We ran BEEF-vdW on W2Mo2GeSi7 [P4mm] and found that its volume is 13.8 Å³/atom. We ran HSE06 on intermetallic CdAgBi [P63mc] and found that its calculated band gap is 0.00 eV. When Cs2AgBr (cesium silver bromide) [R3m] is calculated with revTPSS (remark: doubtful: it includes the strain energy of another functional's geometry), the energy of formation is -0.75 eV/atom. We ran HSE06 on ZrMo2SiC4 [P3m1] ((10-10) in-plane biaxial strain of -0.5%) and found that its volume is 12.6 Å³/atom. We ran PBEsol on KLiSe (potassium lithium selenide) [P-6m2] and found that its static permittivity is 8.2. When La6As2SbBi3 [C2/m] (at 3 gigapascals) is calculated with r2SCAN, the density of states within about 0.4 eV of the Fermi level is 0.150 states/eV per atom. We ran EAM (force field) on intermetallic Au6MgAl [Fm-3m] and found that its shear modulus (Hill average) is 26.51 GPa, its Young's modulus (Hill average) is 74.75 GPa, its elastic constant C11 is 156.2 GPa, its elastic constant C12 is 128.6 GPa, its elastic constant C44 is 40.92 GPa and its Poisson's ratio (Hill average) is 0.410. We ran r²SCAN+SOC on Mo5NbRh2 [P-4m2] and found that its density of states within about 0.2 eV of the Fermi level is 1.167 states/eV per atom.